Computed values

TlAlSe3 in Cc / HSEsol / formation energy -0.64 eV per atom